compound  space group  system  functional  remark  result
tetragonal Pb2CsCl5(101) slab  -  half a layer of Cl termination above Cl and Pb, from the bulk band edges  r2SCAN+rVV10  -  electron affinity (EA) 2.82 eV
Ga4Ca(001) slab  C2/m  Ca termination above Ga and, on the other side, Ga termination above 2 Ga  r²SCAN  -  surface energy γ̄ (mean of top and bottom surfaces) 0.95 J/m^2; mean surface stress (f_xx + f_yy)/2 (tension positive) -0.3 N/m
Cu2GeTe3  Imm2  dilute Mn impurity  r2SCAN+rVV10  it replaces Ge  enthalpy of solution at saturation 0.19 eV; change in volume on solute incorporation -2.5 Å³ per solute atom; solute magnetic moment 4.2 μ_B
UNaBr4  C2/m  -  r2SCAN+rVV10  -  saturation magnetisation μ_0M_s 0.17 T
δ′-Ti2N  -  neutral Ti vacancy (VTi), Ti-rich  r²SCAN  -  formation energy E_f 3.76 eV
TiSSe  P-3m1  random alloy  r2SCAN+rVV10  -  average first-neighbour Ti–S interatomic distance 2.42 Å; average first-neighbour Ti–Se interatomic distance 2.55 Å
InZr6Sc(100) slab  P4/mmm  ScZr2In termination above 4 Zr  r²SCAN  -  E_vac − E_F 3.59 eV
Y2BaSi2O7F2  P-1  O antisite on the F site (OF), Wyckoff position 2i (0.35, 0.48, 0.07), at the chemical potential limit that most favours the defect  r2SCAN with HSE06 band edges  further charges may be stable  defect formation energy at mid-gap 0.31 eV